Within GGA-PBEsol, ordered HfSn0.5Ge0.5O4 (Cmmm) (biaxial ε∥ = -0.5%, (001) plane) is found to have a volume of 11.5 Å³/atom.
gamma-Ge3N4 (Fd-3m) was studied in LDA, where its volume equals 9.8 Å³/atom.
ordered TiAl0.5Ga0.5O3 (R3) (biaxial ε∥ = +1.5%, (0001) plane) was studied in GGA-PBEsol, where its volume equals 10.0 Å³/atom.
Within LDA, AuGaTe2 (P3m1) is found to have a volume of 29.5 Å³/atom.
PdNiGe2 (Pmn2_1) (-1.2% [010] uniaxial strain) was studied in PET-OMat-S (machine-learned potential), where its volume equals 15.2 Å³/atom.
Within PET-OMat-S (machine-learned potential), PbGe (F-43m) (+0.75% biaxial strain in the (110) plane) is found to have a volume of 33.9 Å³/atom.
ordered Mg0.75Zn0.25S0.5Se0.5 (I4/mmm) was studied in GGA-PBE, where its volume equals 19.0 Å³/atom.
AuAlTe2 (P-3m1) was studied in PET-OMat-S (machine-learned potential), where its volume equals 25.0 Å³/atom.
ordered AlAs0.5P0.5 (R3m) (biaxial ε∥ = +0.5%, (11-20) plane) was studied in GFN1-xTB (tight binding), where its volume equals 21.6 Å³/atom.
Within PBE+U, Fe2NiF6 (P4_2/mnm) is found to have a volume of 12.3 Å³/atom.
Within LDA, PtNiGeSi (Pmn21) (+3% uniaxial strain along [010]) is found to have a volume of 13.9 Å³/atom.
Ag2CoAl (P4/mmm) (at 6 GPa) was studied in rev-vdW-DF2, where its volume equals 14.3 Å³/atom.